First-principles data

According to r2SCAN+rVV10, monoclinic (P21/c) ZrO2 with Ce on 12.5% of the cation sites (clamped to the polar phase's (001) plane at +2% biaxial strain, in its own lowest orientation, one quasi-random Zr28Ce4O64 cell) (remark: not checked against measurements) has a shortest pseudocubic lattice parameter of 5.203 Å, a second-longest pseudocubic lattice parameter of 5.215 Å and a longest edge of the pseudocubic cell of 5.413 Å.

At the r²SCAN level, Cl substituting for Al at the Σ5 (310)[001] symmetric tilt grain boundary in CsCl-type RuAl (substituting for Al 2.5 Å from the boundary plane, one solute atom per 0.84 nm²) (remark: not checked against measurements) shows a segregation energy from substitutional solution in the RuAl bulk (negative when the solute is bound) of -0.70 eV.

According to HSE06, an added O atom (bonded to 1 H at 0.96 Å and 1 Si at 1.64 Å with an angle of 119°; 0.6 Å into the amorphous SiO2 from the interface) at a Si dangling bond (backed by three Si, a model of the Pb1 centre) with added OH (charge 0; 0.5 Å into the amorphous SiO2 from the interface) in a stack of SiO2-covered Si(001) (remark: one small model of the interface) has an O IAO charge (ground state) of -0.83 e.

At the PBE0-D3(BJ)/SMD//B3LYP-D4 with no outer waters level, the aqueous equilibrium [Zn(H2O)6]²⁺ + Br⁻ ⇌ [ZnBr(H2O)5]⁺ + H2O (remark: the same calculation in ωB97M-V/SMD missed its lab check; the method's mean absolute error on like measurements is 8.8 log units) shows a decadic logarithm of the complexation constant at 25 °C of 6.5.

According to r²SCAN, an O atom (bonded to 1 In, 1 Ga and 2 Zn; 3.15 Å from the defect) at interstitial H (charge -1; as H on metal; nearest metals Ga at 1.6 Å, Zn at 1.7 Å, In at 2.9 Å, Zn at 3.0 Å and Zn at 3.5 Å) in glassy InGaZnO4 (remark: such values missed their lab check; a learned potential made the glass; usually not the lowest form at this charge; includes a lasting rearrangement of the glass) has a C_Q (e²qQ/h) of ¹⁷O of -2.41 MHz and a η (EFG) of 0.51.

At the r2SCAN+rVV10 level, the reaction [C2H3O2]* + HfCl4 → Cl* + [C2H3O2]HfCl3* at a full inhibitor layer of acetic acid (bound by AcOH + OH* → C2H3O2* + H2O; 5.7 per nm²) on model of the native oxide film on cobalt, wurtzite CoO(0001) with bridging OH at a surface density of 5.7 nm⁻² (1.40 nm² cell) (remark: not checked against measurements; in the adsorbed product the ligand only bridges to the surface) shows a reaction energy with the products still adsorbed, referenced to the separated reactants of -1.58 eV.

According to rev-vdW-DF2//r2SCAN+rVV10, the ligand transfer F* + SiHCl(CH3)2 → Cl* + SiHF(CH3)2, which hands Cl to a top Hf atom (originally bonded to 6 F) on (100) HfF4 (1.52 nm² cell) (remark: r2SCAN+rVV10 missed its lab check on barriers) has an activation energy from the adsorbed state of 0.80 eV, a saddle-point energy relative to the separated reactants of 0.00 eV, a transition-state energy relative to the adsorbed products of 0.77 eV and a largest cumulative energy rise from any state to a later one on the reaction and desorption pathway of 0.80 eV.

At the r²SCAN level, the Ti_i defect in GaN (net spin 0 μB at charge +4 and 1 μB at charge +3) (remark: such values missed their lab check) shows a free-to-bound emission linewidth at 0 K (electron capture in charge state +4) of 0.43 eV.

At the r2SCAN+rVV10 level, antipolar orthorhombic ZrO2 (space group Pbca) with substitutional molybdenum at 12.5% of cation sites and charge-compensating vacancies at 6.25% of cation sites (stress-free, one quasi-random Zr26Mo4O64 cell) shows an ECN(Mo) of 5.3, a mean Mo bond length of 1.921 Å, an ECN(Zr) of 6.7, a mean Zr bond length of 2.139 Å, an ECN(O) of 3.1 and a mean O bond length of 2.096 Å.

At the optB88-vdW//r2SCAN+rVV10 level, the reaction Ta(NMe2)5 → Ta(NMe2)4* + NMe2* (Ta(NMe2)5 = pentakis(dimethylamido)tantalum) at a full inhibitor layer of acetic acid (bound by AcOH → C2H3O2* + ½ H2; 6.7 per nm²), less one molecule per cell, on bare (111) face of copper (1.48 nm² cell) (remark: not checked against measurements; a surface atom is drawn up, over an unknown barrier; the inhibitors move aside, over an unknown barrier) shows a reaction energy with the products still adsorbed, referenced to the separated reactants of 1.68 eV.

According to ωB97M-V//ωB97X-D3(BJ), the gas-phase dissociative ionization e⁻ + PMe2(SMe) → PMe(SMe)⁺ + CH3 + 2 e⁻ (remark: not checked against measurements) has a thermochemical threshold at 0 K of 9.95 eV.

According to rev-vdW-DF2//r2SCAN+rVV10, 1L-MoS2 after adsorption of 11.5 F/nm² (1.40 nm² cell) (remark: a rebuilt layer, which a real surface needn't reach; its electronic state is in doubt) has a vacuum-level shift ΔE_vac from the unmodified surface, with the slab-interior potential as reference of 0.42 eV.

At the B3LYP-D4/C-PCM level, the first TS of Al-O cleavage (Al2O3 cluster model AlF2(H2O)-OAl(OH)2(H2O), etchant HF with H3O⁺, aqueous) (3 further explicit waters, etchant at 1 mol/L, its parts already together, a path on which the metal first binds the new group; at this point: Al-F forms) shows an internuclear distance of the scissile Al–O bond to the leaving group of 1.796 Å, an imaginary-mode frequency νi (magnitude) of 74 cm^-1, an interatomic distance r(Al-F) for the developing bond of 2.735 Å and an angle between the forming bond and the leaving-group bond of 70 degrees.

According to HSE06, an adatom of H on free-standing monolayer 1T-SnS2 (remark: not checked against measurements) has a formation energy for charge state q = 0, with H2 gas as the source of 0.93 eV.

According to r2SCAN+rVV10//rev-vdW-DF2, the Ti(C2H5)I3* → Ti(C2H4)I3* + H* step on the Al-terminated γ-TiAl(110) slab (remark: the same calculation in rev-vdW-DF2 missed its lab check; the energy of spin polarization is rev-vdW-DF2's; the slab's lower magnetic state isn't used; further bonds break past the saddle) has a transition-state energy relative to the adsorbed reactant of 0.95 eV.

According to scalar-relativistic r2SCAN, an isolated pair of neutral Na and As atoms (lowest electronic state found) has an energy gap between the two lowest electronic configurations found at 1.6 Å of 0.04 eV, an energy gap between the two lowest electronic configurations found at 1.8 Å of 0.53 eV, an energy gap between the two lowest electronic configurations found at 2 Å of 0.05 eV, an energy gap between the two lowest electronic configurations found at 2.2 Å of 0.29 eV and an energy gap between the two lowest electronic configurations found at 2.4 Å of 0.51 eV.

According to r2SCAN+rVV10//rev-vdW-DF2, the elementary step CH3N(CH2)NH2* + * → CH3N(CH)NH2* + H* on Ru(0001) (remark: not checked against measurements) has a surface reaction energy ΔE, each adsorbate in its own cell of -0.19 eV.

At the r2SCAN+rVV10 level, polar orthorhombic (Pca21) Hf0.5Zr0.5O2 with Mg on 3.12% of the cation sites and compensating vacancies on 1.56% of the O sites (stress-free, one quasi-random Zr16Hf15MgO63 cell) shows a mass density of 8.007 g/cm³ and an effective polar phonon frequency of 306 cm^-1.

According to r2SCAN + T-matrix and Boltzmann transport, the Sn_Ge defect in Ge (neutral, 1e20 defects/cm³) (remark: this method missed its lab check) has a κ_lat at 300 K with boundary scattering (L = 20 nm) of 7.67 W/(m K), a κ_lat at 300 K with boundary scattering (L = 100 nm) of 15.9 W/(m K) and a κ_lat at 300 K with boundary scattering (L = 1000 nm) of 28.5 W/(m K).

At the r2SCAN+rVV10 level, a surface Mo atom (bonded to H and 10 Mo; level with the adsorbate-free surface's top heavy atom; one of 6 alike) beside the adsorbed product of the step SiH2* → SiH* + H* (earlier: SiH4 dissociates at its bond to H, then the fragment gives H to the face) on adsorbate-free Mo (110) facet (coverage 0.89 per nm²) (remark: the product may have lower forms) shows a Mo–H bond length of 2.02 Å, a lower end of the Mo–Mo bond-length range of 2.66 Å and a maximum Mo–Mo bond length of 3.15 Å.

At the rev-vdW-DF2 level, the elementary step CH3C(C)OH* + * → CH3C(C)O* + H* on Rh(111) (remark: this method missed its lab check) shows a transition-state energy relative to the adsorbed reactant of 0.56 eV.

At the HSE06 level, a N_P-V_P pair in GaP (in its lowest form at each charge) (remark: a charge isn't stable at this strain; not checked against measurements) shows a formation energy relative to the unstrained crystal at -2% biaxial strain in the (001) plane, most stable orientation, defect charge +3, Fermi energy at the valence band edge of 128 meV.

According to PBEsol, tetragonal (P42/nmc) Hf0.5Zr0.5O2 with S on 6.25% of the anion sites (stress-free, one quasi-random Hf16Zr16O60S4 cell) (remark: not checked against measurements; the tetragonal cell is distorted, and is tetragonal only on average) has a shortest pseudocubic lattice parameter of 5.138 Å, a second-longest pseudocubic lattice parameter of 5.163 Å and a longest edge of the pseudocubic cell of 5.272 Å.

At the r2SCAN+rVV10 level, polar orthorhombic ZrO2 whose cation sites are 3.12% Al and 3.12% Sc, with 1.56% of the O sites vacant to compensate (stress-free, one quasi-random Zr30AlScO63 cell, uniform polarization reversal with oxygen crossing the cation planes, through Pbcm) (remark: not checked against measurements) shows a ferroelectric switching barrier of 116.7 meV per formula unit, an energy offset of the reversed-polarization state from the starting state, without dopant migration of 2.5 meV per formula unit and a ferroelectric polarization Ps along c, half of the total reversal 2P_s of 68.3 μC/cm2.

According to rev-vdW-DF2, cyclo-CH2CH2CH2CH2CH/CoAl(110) (Al/Co termination) has a shortest interfacial C–Co bond, adsorbate C to surface Co of 2.14 Å, a shortest interfacial C–Al bond, adsorbate C to surface Al of 2.36 Å, a shortest interfacial H–Co bond, adsorbate H to surface Co of 1.64 Å, a longest intra-adsorbate C-H bond length of 1.23 Å and a d_max(C-C) within the adsorbate of 1.56 Å.

At the rev-vdW-DF2 level, a 4-atom Ag cluster on graphene (lowest form found, unreacted with the surface) (remark: the same calculation in r2SCAN+rVV10 missed its lab check) shows a binding energy per atom relative to isolated adatoms (positive = bound) of 1.15 eV, an energy required to detach a single atom from the cluster onto the bare surface as an isolated adatom of 1.83 eV, an E_form per atom (vs. bulk metal) of 1.43 eV, a mean adsorption energy per atom relative to free atoms (positive = exothermic) of 1.33 eV and an energy cost of dividing into two surface-bound clusters with 2 and 2 atoms of 1.01 eV.

At the r2SCAN+rVV10 level, the band of the bend of OH bonded to two Hf (the higher in wavenumber of 2 such; one mode per cell) at the reacting site after the step O-H* + SiMe2(NMe2)2 → O-SiMe2(NMe2)* + HNMe2 on hydroxyl-terminated monoclinic HfO2(-111) with 2.3 terminal and 2.3 bridged OH per nm² (1.3 nm² cell) (remark: not checked against measurements; the product may have lower forms) shows an infrared intensity I⊥ (per cell, field perpendicular to the surface plane) of 11 km/mol.

At the r2SCAN-D4//ωB97X-D3(BJ) level, the gas-phase ion-pair formation e⁻ + CF2CFCF2 → CF2=C=CF2⁺ + F⁻ + e⁻ (parent molecule: pentafluoroallyl radical) (remark: not checked against measurements) shows a thermochemical threshold at 0 K of 9.37 eV.

According to ωB97X-D3(BJ), gaseous PEt3 (name: triethylphosphine) has a Hirshfeld partial charge on phosphorus of 0.09 e and a Hirshfeld charge of each ethyl fragment of -0.03 e.

At the r²SCAN level, interstitial Cl in LuSi [Cmcm] shows a defect relaxation volume (192-site supercell) of 22.9 Å3, a nearest defect atom–Lu distance of 2.46 Å and a Q_Bader(Cl), defect atom of -0.99 e.

According to r2SCAN + T-matrix and Boltzmann transport, the Sc_Si defect in Si (charge -1, no free-carrier scattering, 1e20 defects/cm³) (remark: this method missed its lab check on dopants that give free carriers; its structure depends on the supercell's size) has a mean phonon relaxation rate due to defect scattering at 1 THz of 0.61 ns⁻¹, a mean phonon relaxation rate due to defect scattering at 1.5 THz of 4.2 ns⁻¹, a mean phonon relaxation rate due to defect scattering at 2 THz of 60 ns⁻¹, a mean phonon relaxation rate due to defect scattering at 3 THz of 140 ns⁻¹, a mean phonon relaxation rate due to defect scattering at 4 THz of 230 ns⁻¹ and a mean phonon relaxation rate due to defect scattering at 6 THz of 130 ns⁻¹.

At the r²SCAN level, an O atom (bonded to 2 In and 1 Ga; to 3 In and 1 Ga without the defect; 2.13 Å from the defect) at an O vacancy (charge 0; the missing O was bonded to 1 In and 2 Ga; nearest metals In at 1.4 Å, Ga at 2.0 Å, Ga at 2.5 Å, Zn at 3.5 Å and Ga at 3.5 Å) in a-In–Ga–Zn–O with cation ratio In:Ga:Zn = 2:3:1 (remark: such values missed their lab check; a learned potential made the glass; the sign means little, as η is near 1) shows a C_Q (e²qQ/h) of ¹⁷O of -4.21 MHz and a η (EFG) of 0.96.